First-principles data

K2TaNbO6 (Cm, No. 8), +1% uniaxial strain along [001] | r2SCAN+D3(BJ)-ATM | me* 0.65 m_e